compound & symmetry & case & functional & remark & result \\
\hline
NH$_2$/OH/NH-terminated a-Si$_2$N$_2$O (1.7, 3.4 and 3.4 groups/nm², respectively) & - & etch step (*NH)2(*O)Si(OH) + H2O(g) → (*NH)(*O)Si(OH)2 + *NH2 (H2O breaking the Si-N back bond), at the Si that starts bonded to O at 1.62, O at 1.66, N at 1.70 and N at 1.73 Å, whose 1.73 Å bond breaks, 1.18 nm² cell & r2SCAN+rVV10 & its edge-sharing tetrahedra may be unusually reactive; one patch of a glass that a learned potential made; one site of one small amorphous model; the surface is metastable, as it has a lower form & outward dipole moment of the cell with the products adsorbed, relative to the unreacted surface -0.05 e Å \\
antipolar o-Hf$_{0.5}$Zr$_{0.5}$O$_2$ (Pbca) with Si substituted at 6.25% of the cation sites & - & clamped to the polar phase's (001) plane at +3% biaxial strain, in its own lowest orientation, one quasi-random Hf15Zr15Si2O64 cell & r2SCAN+rVV10 & - & CN_eff(O) 3.0; average bond length of O 2.093 Å \\
As_2O≡Ga• centre near the interface of Al$_2$O$_3$ on Ga-terminated GaAs(001) & - & 0.8 Å into the GaAs from interface 1, the upper cation-terminated (001) face of GaAs against Al2O3, total charge 0, reaction: Ga-H + HF → Ga-F + H2 & RPBE & one path at one site in one model; the start is hardly a minimum; not checked against measurements & energy of the reaction's starting structure, taking the isolated uncharged passivated site plus HF in vacuum as zero 1.43 eV \\
clean (0001) face of Al$_2$O$_3$ in the alpha phase & - & surface Al atom (bonded to H and 3 O; 0.5 Å above the adsorbate-free surface's top heavy atom) beside reacted SiH3(NiPr2) (split into C6H16NSi (on Al and O) and H (on Al)), coverage 0.73 per nm² & PBEsol ΔSCF on r2SCAN+rVV10 geometries & its lab check passed, but had no case like this; other products may be lower & aluminum 2p3/2 core-electron binding energy shift (ΔCEBE) from the same level in the substrate -1.09 eV \\
a-Si$_4$O$_5$N$_2$ & - & one NO molecule, at one cell's lowest site, centred 2.69 Å from the nearest atom of the undisturbed glass, closest contact N to O 2.72 Å & r2SCAN on r2SCAN+rVV10 geometries & not checked against measurements; a learned potential made the glass; the search can miss sites where the gas takes an electron or reacts & E$_{sol}$ (vs. free gas, < 0 if bound) -0.01 eV \\
P42/nmc-phase Hf$_{0.25}$Zr$_{0.75}$O$_2$ with 4.69% O-site vacancies left uncompensated & - & stress-free, one quasi-random Zr24Hf8O61 cell & r2SCAN+rVV10 & not checked against measurements & one third of the trace of the optical dielectric tensor 5.79 \\
oxygen interstitial (O_i) in a-In-Ga-Zn-O with In:Ga:Zn = 5:1:3 & - & at a site where it rests at charge 0 as a peroxide ion, with O bonded to Ga at 1.92 Å, In at 2.46 Å, In at 2.61 Å, and O bonded to Zn at 2.11 Å, In at 2.15 Å & HSE06 & a learned potential made the glass; not checked against measurements, and a related check on crystals missed; one site in one model & E(0/2-) - E$_{VBM}$ 1.30 eV \\
Mo(CO)6 adsorbed on Si-terminated tetragonal MoSi2(112) precovered with 15.7 Si per nm² & - & 1.65 nm² cell & rev-vdW-DF2 & the surface itself rearranges; the layer rearranges into a lower form than its reference; the search may have missed a lower arrangement of the layer; the layer is metastable & longest molybdenum-carbon bond length in the adsorbate 2.07 Å; internal C-O bond length of the adsorbate 1.15 Å \\
the reaction AlFI2* → AlI2* + F* on Al-terminated Al3Ta(110) & - & - & RPBE//rev-vdW-DF2 & - & transition-state energy relative to the adsorbed reactant 0.66 eV; transition-state energy referenced to the vapour-phase reactant -1.07 eV \\
the aqueous equilibrium [In(H2O)6]³⁺ + C6H15NO3 ⇌ [In(C6H15NO3)(H2O)3]³⁺ + 3 H2O & - & ligand, in any protonation state: triethanolamine & r2SCAN-D4/SMD//B3LYP-D4 with 12 explicit outer waters & the same calculation in ωB97M-V/SMD missed its lab check; the method's mean absolute error on like measurements is 1.9 log units & binding constant expressed as log10 K at 25 °C 6.3 \\
dissociative (e,2e) ionization of gas-phase NiBr(NH$_2$) to NH$_2$⁺ and neutral NiBr & - & - & r2SCAN-D4//ωB97X-D3(BJ) & not checked against measurements & thermochemical onset at 0 K 14.44 eV \\
aqueous-phase hydrolysis of the Ti-O linkage by H$_3$O⁺ in the TiF$_3$-OTi(OH)$_3$ cluster representing TiO$_2$ & - & 3 further explicit waters, etchant at 1 mol/L, hydrolysis & PBE0-D3(BJ)/SMD//B3LYP-D4 & this method missed its lab check; probably too high, as the hydronium must stay beside the bond; the metal has fewer neighbors than in many solids, so may react far more easily than its film; the metal may hold too few waters; ωB97M-V's barriers on metals are below measured ones; forms with a further bridge, which can be much lower, were left out & ΔG‡ at 25 °C (maximum rise in G from the reactants or any prior minimum) 51.2 kJ mol⁻¹; log₁₀(k$_{TST}$/s⁻¹) per bond (25 °C, [etchant] = 1 M) 3.8 \\
copper interstitial in amorphous Hf$_2$Si$_2$O$_5$N$_2$ & - & Fermi level at mid-gap & HSE06 on r2SCAN geometries & not checked against measurements; a learned potential made the glass & energetically favoured charge state 1 e \\
amorphous In-Zn oxide (In:Zn = 1:2) & - & Zn atom (bonded to 4 O; 3.52 Å from the defect) at interstitial H (charge -1; as a hydroxyl; nearest metals Zn at 2.4 Å, Zn at 2.5 Å, In at 2.6 Å, In at 2.6 Å and In at 2.8 Å) & HSE06 on r2SCAN geometries & such values missed their lab check; a learned potential made the glass; it may ionize in a larger cell; metals trap two of the electrons, and in HSE06 such forms are almost never as stable as charge +1; includes a lasting rearrangement of the glass & ⁶⁷Zn C_Q 14.3 MHz \\
cubic TiC & Fm$\bar{3}$m, cubic & slip by 1/6[$\bar{1}$$\bar{1}$2] on the (111) plane & PBEsol on r2SCAN geometries & not checked against measurements & generalized stacking fault energy (GSFE) at the end of the slip path, relaxed only normal to the fault plane 2936 mJ/m² \\
gas-phase EI fragmentation pathway GaHFCl + e⁻ → GaHCl + F⁺ + 2e⁻ & - & - & ωB97M-V//ωB97X-D3(BJ) & not checked against measurements & thermochemical onset at 0 K 22.84 eV \\
interstitial B at the Σ11 (113)[1-10] symmetric tilt grain boundary in fluorite CoSi2 & - & 1.07 solute atoms per nm² & r2SCAN & - & nearest-neighbour B–Co spacing (minimum) 2.04 Å; nearest-neighbour B–Si spacing (minimum) 2.10 Å; expansion normal to the boundary relative to the clean boundary 0.06 Å \\
gas-phase reaction FeCpMe(CO)2 → FeCp(CO)2 + Me & - & - & ωB97M(2)//PBE0-D3(BJ) & far from the other functionals & bond dissociation enthalpy at 298 K 244.8 kJ mol⁻¹ \\
otherwise H-saturated Si(001)(2×1) & - & reaction SiH3* + H* → SiH2* + H2(g) (elimination from an adsorbed fragment; the group's H leaves with the other site's H) at the two atoms of one dimer (Si-SiH3 and Si-H), 2.36 nm² cell & rev-vdW-DF2//r2SCAN+rVV10 & not checked against measurements & reaction energy to separated products at the most favorable site found 1.30 eV \\
the gas-phase dissociation NbCl5(CO)⁺ → NbCl5 + CO⁺ & - & - & ωB97M-V//ωB97X-D3(BJ) & not checked against measurements & E$_{diss}$ at 0 K 4.52 eV \\
amorphous In-Zn mixed oxide with a molar In-to-Zn ratio of 1:3 & - & O atom (bonded to 5 Zn at 1.91 to 2.47 Å), defect-free, quenched sample 3 & r2SCAN & such values missed their lab check; a learned potential made the glass & C_Q (e²qQ/h) of ¹⁷O -4.02 MHz; EFG tensor asymmetry 0.88 \\
the aqueous cleavage of the Ti-O bond of Ti(OH)3-OSi(OH)3 (a cluster model of a silicate of Ti) by HF with H3O⁺ & - & 3 further explicit waters, etchant at 1 mol/L, its parts already together, a path on which the metal first binds the new group & ωB97M-V/SMD//B3LYP-D4 & this method missed its lab check; the metal has fewer neighbors than in many solids, so may react far more easily than its film; the metal may hold too few waters; ωB97M-V's barriers on metals are below measured ones; forms with a further bridge, which can be much lower, were left out & ΔG‡ at 25 °C (maximum rise in G from the reactants or any prior minimum) 32.5 kJ mol⁻¹; log10 k (Eyring, per bond, k in s⁻¹, 25 °C, 1 M preassociated etchant) 7.1 \\
amorphous In-Ga-Zn oxide (In:Ga:Zn = 1:1:2) & - & metal atom (of those within 4 Å) whose 1s level changes most at interstitial H (charge +1) & r2SCAN ΔSCF & not checked against measurements; a learned potential made the glass; some sites include a lasting rearrangement of the glass & dispersion (1 s.d.) of indium 3d core-level shifts among the 4 such sites occupied by indium 0.11 eV; dispersion (1 s.d.) of zinc 2p core-level shifts among the 12 such sites occupied by zinc 0.31 eV \\
the gas-phase reaction ZnCl(NHEt) → ZnHCl + HN=CHMe & - & - & PBE0-D3(BJ) & not checked against measurements & reaction enthalpy at 298 K 98.1 kJ mol⁻¹; reaction entropy at 298 K and 1 bar 140 J/(mol K) \\